| Crystal | Symmetry | Case | Method | Calculated smallest direct gap [eV] |
|---|---|---|---|---|
| ordered Mg0.5Cd0.25Zn0.25O | R-3m, rhombohedral | +3% uniaxial strain parallel to [0001] | HSE06 hybrid DFT | 3.204 |
| α-Ge3N4 | - | +2.4% uniaxial deformation along [11-20], cell otherwise fixed | PBEsol0 | 4.221 |